Simulation summary

1. Ti7C3N4 (R-3m), Zr substituting for Ti (site 2 of 4), 4.76% Zr: v2-sregTM DOS within ~0.4 eV of EF 0.328 states/eV per atom